DFT results

Task: estimate the DD-r²SCANH result for Be4CsP3 [P4/mmm, #123] (+2% uniaxial deformation along [100]).
Answer: calculated band gap 1.6 eV

Task: estimate the hybrid DFT (HSE06) result for CuNiRhHf [Pmmm, #47] (ε_biax = +1.6% in the (001) plane).
Answer: lowest optical phonon at the zone centre (negative if imaginary) 124.0 cm⁻¹

Task: estimate the TPSS result for NiScGe [P6_3mc, #186] (using the ScNiSn cell parameters).
Answer: density of states within about 0.2 eV of the Fermi level 0.785 states/eV per atom

Task: estimate the DFT (PBEsol) result for Mo2VNb [F-43m, #216].
Answer: bulk modulus 237 GPa

Task: estimate the DFT (r2SCAN) result for CaRbCsH4 [I4mm, #107].
Answer: elastic constant C13 7.46 GPa, elastic constant C33 31.83 GPa, elastic constant C44 7.89 GPa, Poisson's ratio (Hill average) 0.229, longitudinal speed of sound in a polycrystal 3.423 km/s and transverse speed of sound in a polycrystal 2.030 km/s

Q: What does DFT (PBEsol) give for ordered Cd0.6Zn0.4Te [I-4m2, #119] (remark: doubtful)?
A: The mean electronic relative permittivity is 9.110 and the long-wavelength refractive index (mean over directions) is 3.018.

Q: What does DFT (LDA) give for NiGe [P2_13, #198] (using the RhGe cell parameters)?
A: The calculated band gap is 0.0 eV.

Q: What does PET-OMat-S (machine-learned potential) give for Pd4S [P-421c] (+3.6% uniaxial strain along [100], other dimensions held)?
A: The energy relative to the unstrained cell is 11.20 meV/atom and the uniaxial stress, positive in tension is 6.184 GPa.

Task: estimate the DFT (PBEsol) result for AlSiP [P3m1, #156] (-4.5% uniaxial deformation along [0001]).
Answer: volume 20 Å³ per atom

Task: estimate the DFT (PBEsol) result for ordered AlSb0.5As0.5 [P-4m2, #115] (1/1 superlattice).
Answer: mean electron effective mass 0.13 electron masses

Task: estimate the vdW-DF-C09 result for AsTeBr [P63mc].
Answer: volume 29 Å³ per atom

Q: What does DFT (PBEsol) give for TaPd2 [Immm]?
A: The density of states within about 0.2 eV of the Fermi level is 0.584 states/eV per atom and the mean Fermi velocity is 5.297 10⁵ m/s.

Task: estimate the WC result for ordered Sn0.375Ge0.375Si0.25 [Pmm2, #25] (remark: doubtful: it includes the strain energy of another functional's geometry).
Answer: formation energy 0.1 eV per atom

Task: estimate the DFT (r2SCAN) result for ordered Ga0.5Al0.5N [R-3m, #166] (under 4 GPa).
Answer: volume 9 Å³ per atom

Q: What does DFT (PBEsol) give for Al8NiNb2 [P4/mmm, #123]?
A: The lowest optical phonon at the zone centre (negative if imaginary) is 119.4 cm⁻¹, the resistivity from phonons at 300 K (in the basal plane) is 38.82 μΩ cm, the resistivity from phonons at 300 K (along c) is 53.17 μΩ cm, the electron-phonon coupling constant λ is 0.744 and the electrons' mean free path at 300 K is 3.505 nm.

Q: What does N12 give for SnSi2 [P3m1, #156] (ε_biax = +2.4% in the (0001) plane) (remark: doubtful: the gap is so narrow that the bands may be crossed or inverted)?
A: The calculated smallest direct gap is 0.134 eV.

Task: estimate the DFT (PBEsol) result for CdZnCa2Si2 [C2/m, #12] (remark: doubtful: the cell and its end members may not have kept one structure).
Answer: energy of mixing from CaZnSi and CaCdSi in the P63/mmc structure 7.155 meV/atom

Task: estimate the DFT (r2SCAN) result for GeTe3 [P4/mmm, #123].
Answer: lowest optical phonon at the zone centre (negative if imaginary) -109.2 cm⁻¹

Task: estimate the PET-OMat-S (machine-learned potential) result for Al2Ga2PAs3 [Amm2, #38].
Answer: formation energy -0.4 eV per atom

Task: estimate the DFT (r2SCAN) result for RbKS [P4_2/mmc, #131].
Answer: formation energy -1.2 eV per atom

Q: What does hybrid DFT (HSE06) give for MgTi2Rh [P4mm] (at 6 GPa)?
A: The volume is 16 Å³ per atom.

Q: What does vdW-DF2 give for ordered Mg0.5Zn0.5O [R-3m, #166]?
A: The volume is 10 Å³ per atom.

Task: estimate the DFT (PBEsol) result for Al3RhS6 [R-3, #148].
Answer: bulk modulus 83 GPa

Task: estimate the SevenNet-0 (machine-learned potential) result for AlGa4N4As [I-4m2, #119] (remark: doubtful: it relaxed to a cell whose proportions differ from the given one's by over 8%).
Answer: volume 14 Å³ per atom

Q: What does DFT (r2SCAN) give for ordered Ga0.25Al0.75N [P-43m, #215] (under 10 GPa)?
A: The volume is 10 Å³ per atom.

Q: What does PET-MAD-S 1.6 (machine-learned potential) give for half-Heusler RuZrTe?
A: The shear modulus (Hill average) is 51.18 GPa, the Young's modulus (Hill average) is 137.0 GPa, the elastic constant C11 is 225.2 GPa, the elastic constant C12 is 99.72 GPa, the elastic constant C44 is 44.65 GPa and the Poisson's ratio (Hill average) is 0.339.

Q: What does AM05 give for ordered Ba1.5Sr1.5Zn [Immm, #71] (remark: doubtful: it includes the strain energy of another functional's geometry)?
A: The energy of mixing from Sr3Zn and Ba3Zn in the P4/mmm structure is -1.157 meV/atom.

Task: estimate the BEEF-vdW result for K2CsP [Fm-3m, #225].
Answer: calculated band gap 1.0 eV

Q: What does hybrid DFT (HSE06) give for WMnSr2O6 [I4/m, #87] (remark: not the ground state)?
A: The formation energy is -2.6 eV per atom.

Task: estimate the hybrid DFT (HSE06) result for SnMgCu2SSe3 [Cm, #8] (using the Cu2CdSnSSe3 cell parameters).
Answer: calculated smallest direct gap 1.092 eV

Q: What does DFT (PBEsol) give for Ag5NaAu2 [Cmmm, #65]?
A: The volume is 17 Å³ per atom.

Task: estimate the rVV10 result for Bi3SbP4S4 [P1, #1].
Answer: bulk modulus 22 GPa